Computed values

| Formula | System | Theory | Result |
|---|---|---|---|
| transition state of the gas-phase ligand exchange Ir(acac)(CO)2 + Zn(C2H5)2 → Ir(C2H5)(CO)2 + Zn(C2H5)(acac) | singlet path; acac: acetylacetonate | ωB97X-D3(BJ) | unsigned imaginary frequency νi 160 cm^-1; Ir–Zn distance for the extra bond between the two reactants 2.50 Å; Mayer bond order (MBO) of the additional Ir–Zn bond linking the reactants 0.33; Hirshfeld partial charge summed over the first reactant's atoms 0.01 e |
| transition state of the gas-phase protolysis Pt(acac)2 + N2H4 → Pt(NH2NH)(acac) + Hacac | singlet path; Hacac: acetylacetone (enol), acac: acetylacetonate | ωB97X-D3(BJ) | unsigned imaginary frequency νi 74 cm^-1; Pt–H distance for the extra bond between the two reactants 2.15 Å; Mayer bond order (MBO) of the additional Pt–H bond linking the reactants 0.20; Hirshfeld partial charge summed over the first reactant's atoms 0.12 e |
| the transition state of the gas-phase protolysis Ir(acac)(cod) + HCl → Ir(cod)Cl + Hacac | singlet path; Hacac: acetylacetone (enol), acac: acetylacetonate, cod: 1,5-cyclooctadiene | ωB97X-D3(BJ) | unsigned imaginary frequency νi 695 cm^-1; Hirshfeld partial charge summed over the first reactant's atoms 0.14 e |
| transition state for WF6 + Si(CH3)(OSiH3)3 → W(CH3)F5 + SiF(OSiH3)3 in the gas phase | singlet path; second reactant: a molecular model of a methyl; surface modeled: a low-k organosilicate | ωB97X-D3(BJ) | unsigned imaginary frequency νi 217 cm^-1; Hirshfeld partial charge summed over the first reactant's atoms -0.01 e |